When Fe3O4 (cubic, Fd-3m) is measured, the formation enthalpy is -1118 kJ/mol, or -1.655 eV/atom.
Q: What does r2SCAN+U give for triiron tetraoxide [Imma, orthorhombic]?
A: The formation energy is -1.6 eV/atom.

Q: What does HSE06 give for BaGa4O7 [C2/c, monoclinic] (temperature: 300)?
A: The lattice thermal conductivity in its best direction at 300 K by the Boltzmann equation in HSE06 is 6.71 W/(m K), the mean lattice thermal conductivity with one isotope of each element at 300 K by the Boltzmann equation in HSE06 is 5.11 W/(m K), the share of the heat-carrying phonons' scattering that is by four-phonon collisions at 300 K by the Boltzmann equation in HSE06 is 9.4 %, the free path beyond which half of the heat is carried at 300 K by the Boltzmann equation in HSE06 is 58.8 nm, the lattice thermal conductivity along a at 300 K by the Boltzmann equation in HSE06 is 4.37 W/(m K) and the lattice thermal conductivity along b at 300 K by the Boltzmann equation in HSE06 is 4.22 W/(m K).

Task: estimate the r2SCAN+rVV10 result for Y3CBi [Pm-3m].
Answer: bulk modulus 82 GPa

Q: What does full matrix elements in PBEsol, on HSE06's bands give for strontium zincate [Pnma, orthorhombic]?
A: The electron mobility from full matrix elements is 120 cm²/(V s) and the hole mobility from full matrix elements is 4 cm²/(V s).

Q: What does r²SCAN give for Zn4Ga2O7 [P63/mmc, hexagonal]?
A: The density is 5.87 g/cm³, the energy above competing phases is 63 meV/atom and the cohesive energy is 4.20 eV/atom.

In the lab, FeO (wustite, Fm-3m) shows a thermal conductivity of 10 W/(m K) (296 K).
Task: estimate the Boltzmann equation in r2SCAN+U result for FeO [C2/c] (remark: without scattering by spins).
Answer: ratio of the best direction's lattice thermal conductivity to the worst's at 300 K by the Boltzmann equation in r2SCAN+U 1.36, lattice thermal conductivity in its worst direction at 300 K by the Boltzmann equation in r2SCAN+U 8.07 W/(m K) and mean lattice thermal conductivity in r2SCAN+U at 300 K 9.84 W/(m K)

Task: estimate the r2SCAN+rVV10 result for HfP2S6 [Fdd2].
Answer: formation energy -0.8 eV/atom

Task: estimate the HSE06 result for SnV4O12 [C2, monoclinic].
Answer: theoretical least direct gap 4.34 eV

Task: estimate the HSE06 result for sodium triniobate [Pmmn, orthorhombic].
Answer: theoretical least direct gap 4.30 eV

Task: estimate the Boltzmann equation in the hybrid HSE06 result for strontium diazide [Fddd, orthorhombic].
Answer: mean width of the phonons, as a share of their frequency, at 300 K by the Boltzmann equation in HSE06 8.35 %

Task: estimate the r²SCAN result for TiNi6Ga [P4/mmm, tetragonal].
Answer: theoretical band gap 0.0 eV

Task: estimate the r²SCAN result for the NbCuGe(101) surface [Pnma, orthorhombic].
Answer: work function 4.8 eV

Task: estimate the r²SCAN result for Y3AuAl3 [Cmcm, orthorhombic].
Answer: root-mean-square Fermi velocity 2.79 10⁵ m/s, plasma frequency along a 2.73 eV, plasma frequency along b 2.44 eV and plasma frequency along c 2.28 eV

Task: estimate the perturbation theory (r2SCAN) result for ordered Hg0.125Cd0.875Te [F-43m, cubic].
Answer: electronic permittivity, as AMSET was given it 8.1

Task: estimate the r2SCAN+rVV10 result for Ba2ThSe4 [Pbam, orthorhombic].
Answer: volume 34 Å³/atom

Q: What does r²SCAN give for the strontium yttrate(001) surface [Cmcm, orthorhombic]?
A: The surface energy is 1.1 J/m2.

Task: estimate the r²SCAN result for the (132) surface of Na6HgBi5 [Cmmm].
Answer: work function 3.5 eV

Task: estimate the r2SCAN+rVV10 result for SnP2S6 [R3].
Answer: formation energy -0.4 eV/atom

Q: What does r2SCAN+U give for LiMgFeO3 [Imm2, orthorhombic]?
A: The density is 4.13 g/cm³ and the energy above competing phases is 8 meV/atom.

Task: estimate the r²SCAN result for Ta6GaC4 [Cmcm].
Answer: phonon-limited resistivity at 300 K 65 μΩ cm

Q: What does HSE06 give for CuGeON [Pmc21, orthorhombic]?
A: The lattice thermal conductivity in its best direction at 300 K by the Boltzmann equation in HSE06 is 32.42 W/(m K).

When Hf2Si (I4/mcm) is measured, the density is 11.7 g/cm³ (tetragonal, calculated from lattice constants).
Q: What does r²SCAN give for dihafnium silicide [I4/mcm, tetragonal]?
A: The density is 11.50 g/cm³, the energy above competing phases is -77 meV/atom and the states at Fermi level is 0.382 per eV per atom.

Q: What does HSE06 give for dirubidium sulfide [Pnma, orthorhombic]?
A: The theoretical band gap is 3.1 eV.

Q: What does ensemble Monte Carlo (on r2SCAN's valleys corrected by HSE06) give for Mg4ZnSe5 [I-4] (bands: hse06, direction: fastest, kelvin: 300, field: 100, length: 50)?
A: The mean velocity of electrons over their first 50 nm at 100 kV/cm is 1.98 10⁷ cm/s and the electron mobility along the field by Monte Carlo is 410 cm²/(V s).